Computed values

Formula, Symmetry, Functional, Li-site bond length averaged over the 2 nearest neighbours [Å]
In3Li5O4, Pm, PBE, 1.844
lithium chromium oxide (LiCrO2), C2/m, PBEsol, 2.059